Calculated properties

Formula, Space group, Method, Wavenumber of the most intense infrared band [1/cm], Absolute infrared intensity of the most intense band [km/mol], Total infrared intensity [km/mol], Highest LO frequency of the IR-active modes [1/cm]
Ga2SbP, "I-42d, #122", r²SCAN, 355, 331, 994, 368
Mg3InGaO6, "R3m, #160", r²SCAN, 511, 1651, 6169, 705